First-principles data

Task: estimate the RPBE on rescaled r²SCAN geometries result for the Al_Cu + N_i defect complex in copper (Cu) in No. 225 (108-site supercell, pair separation 1.85 Å, 4 common host neighbors, N coordinated by 5 Cu) (remark: not checked against measurements).
Answer: binding energy (positive if they attract) 0.407 eV